1. Sb-for-Ge substitution at the (Ge2O)≡Ge• dangling-bond site near Al₂O₃ on Ge(001), 0.8 Å into the Ge from interface 1, the upper (001) face of Ge against Al2O3: HISS (remark: one site in one model; not checked against measurements) passivation reaction energy (negative if exothermic) exchanging atoms with rhombohedral Sb and Ge (Fermi level at mid-gap of Ge) -0.16 eV